According to r2SCAN+rVV10, the Sb_Te defect in ordered Mg0.75Cd0.25Te [No. 215] (ordered alloy) (remark: this charge state isn't settled) has an antimony Bader net charge at a total defect charge of +1 of -1.17 e.